Calculated properties

Sb in place of one Al atom 2.5 Å below the Al/Sc-terminated Al3Sc(111) surface | rev-vdW-DF2 | signed vertical distance of Sb above the clean slab's top atoms -2.46 Å | off-site relaxation distance of antimony 0.05 Å | shortest Sb–Sc distance 2.83 Å | shortest Sb–Al distance 2.94 Å | atoms-in-molecules (AIM) charge of antimony -1.30 e | maximum host-atom displacement 0.22 Å
Sb substituting for one Si atom at a depth of 1.9 Å in Si-terminated TaSi2(10-12) | rev-vdW-DF2 | signed vertical distance of Sb above the clean slab's top atoms -1.75 Å | off-site relaxation distance of antimony 0.16 Å | shortest Sb–Ta distance 2.66 Å | shortest Sb–Si distance 2.68 Å | atoms-in-molecules (AIM) charge of antimony -0.39 e | maximum host-atom displacement 0.48 Å
one Sb atom filling a monovacancy 2.1 Å beneath the Ru(0001) surface | rev-vdW-DF2 | signed vertical distance of Sb above the clean slab's top atoms -2.03 Å | off-site relaxation distance of antimony 0.02 Å | shortest Sb–Ru distance 2.67 Å | atoms-in-molecules (AIM) charge of antimony 0.58 e | maximum host-atom displacement 0.11 Å
tetragonal MoSi2(112) slab with one atom of its terminating Si plane replaced by Sb | rev-vdW-DF2 | signed vertical distance of Sb above the clean slab's top atoms 0.62 Å | off-site relaxation distance of antimony 0.63 Å | shortest Sb–Si distance 2.77 Å | shortest Sb–Mo distance 2.85 Å | atoms-in-molecules (AIM) charge of antimony 0.09 e | maximum host-atom displacement 0.11 Å
Sb in place of one Ti atom 4.2 Å below the Al-terminated γ-TiAl(110) surface, indices of the four-atom cell | rev-vdW-DF2 | signed vertical distance of Sb above the clean slab's top atoms -4.12 Å | off-site relaxation distance of antimony 0.03 Å | shortest Sb–Ti distance 2.71 Å | shortest Sb–Al distance 2.93 Å | atoms-in-molecules (AIM) charge of antimony -1.30 e | maximum host-atom displacement 0.13 Å
one Sb atom filling a monovacancy 1.8 Å beneath the Rh(100) surface | rev-vdW-DF2 | signed vertical distance of Sb above the clean slab's top atoms -1.75 Å | off-site relaxation distance of antimony 0.08 Å | shortest Sb–Rh distance 2.68 Å | atoms-in-molecules (AIM) charge of antimony 0.82 e | maximum host-atom displacement 0.10 Å
Sb in place of one Co atom in the top plane of the ferromagnetic Co(0001) surface | rev-vdW-DF2 | signed vertical distance of Sb above the clean slab's top atoms 0.69 Å | off-site relaxation distance of antimony 0.69 Å | shortest Sb–Co distance 2.62 Å | atoms-in-molecules (AIM) charge of antimony 0.03 e | change in the slab's magnetic moment -2.2 μB | maximum host-atom displacement 0.06 Å
Sb in place of one Rh atom 3.3 Å below the Si-terminated MnP-type RhSi(011) surface, axes b < a < c | rev-vdW-DF2 (remark: a whole plane shifted sideways, so it may depend on the slab's size; metastable, as a structure with a displaced host atom lies lower) | signed vertical distance of Sb above the clean slab's top atoms -3.13 Å | off-site relaxation distance of antimony 0.23 Å | shortest Sb–Si distance 2.69 Å | shortest Sb–Rh distance 2.74 Å | atoms-in-molecules (AIM) charge of antimony 0.28 e | maximum host-atom displacement 0.60 Å
substitutional Sb at the Ir site 3.5 Å below the Si-terminated IrSi(011) surface, axis convention b < a < c | rev-vdW-DF2 (remark: a whole plane shifted sideways, so it may depend on the slab's size; metastable, as a structure with a displaced host atom lies lower) | signed vertical distance of Sb above the clean slab's top atoms -3.33 Å | off-site relaxation distance of antimony 0.23 Å | shortest Sb–Si distance 2.68 Å | shortest Sb–Ir distance 2.71 Å | atoms-in-molecules (AIM) charge of antimony 0.43 e | maximum host-atom displacement 0.59 Å
one antimony atom incorporated in delta-phase Ni2Si at the nickel lattice site 0.7 Å below the (100) surface terminated by nickel, b < a < c setting, Sb relaxes off-site | rev-vdW-DF2 | signed vertical distance of Sb above the clean slab's top atoms 0.78 Å | off-site relaxation distance of antimony 1.94 Å | shortest Sb–Si distance 2.62 Å | shortest Sb–Ni distance 2.71 Å | atoms-in-molecules (AIM) charge of antimony 0.13 e | maximum host-atom displacement 0.62 Å
Al-terminated θ-CuAl2(001) with one Cu atom 3.5 Å below the surface replaced by Sb | rev-vdW-DF2 | signed vertical distance of Sb above the clean slab's top atoms -3.04 Å | off-site relaxation distance of antimony 0.43 Å | shortest Sb–Al distance 2.76 Å | shortest Sb–Cu distance 2.76 Å | atoms-in-molecules (AIM) charge of antimony -1.32 e | maximum host-atom displacement 0.77 Å
Sb in place of one W atom 5.1 Å below the Si-terminated tetragonal WSi2(112) surface | rev-vdW-DF2 | signed vertical distance of Sb above the clean slab's top atoms -4.89 Å | off-site relaxation distance of antimony 0.24 Å | shortest Sb–Si distance 2.72 Å | shortest Sb–W distance 3.05 Å | atoms-in-molecules (AIM) charge of antimony 0.14 e | maximum host-atom displacement 0.39 Å
Sb in place of one Si atom 0.6 Å below the Co/Si-terminated CoSi(100) surface, Sb relaxes off the site | rev-vdW-DF2 | signed vertical distance of Sb above the clean slab's top atoms 1.00 Å | off-site relaxation distance of antimony 1.65 Å | shortest Sb–Co distance 2.43 Å | shortest Sb–Si distance 2.85 Å | atoms-in-molecules (AIM) charge of antimony 0.18 e | maximum host-atom displacement 0.07 Å
Sb_Al in NiAl(110) (top surface layer, Al/Ni-terminated) | rev-vdW-DF2 | signed vertical distance of Sb above the clean slab's top atoms 0.46 Å | off-site relaxation distance of antimony 0.46 Å | shortest Sb–Ni distance 2.60 Å | shortest Sb–Al distance 2.98 Å | atoms-in-molecules (AIM) charge of antimony 0.02 e | maximum host-atom displacement 0.07 Å
Sb substituting for one Si atom at a depth of 3.1 Å in Si-terminated PtSi(011), axis convention b < a < c | rev-vdW-DF2 | signed vertical distance of Sb above the clean slab's top atoms -2.88 Å | off-site relaxation distance of antimony 0.17 Å | shortest Sb–Pt distance 2.60 Å | shortest Sb–Si distance 3.03 Å | atoms-in-molecules (AIM) charge of antimony 0.84 e | maximum host-atom displacement 0.38 Å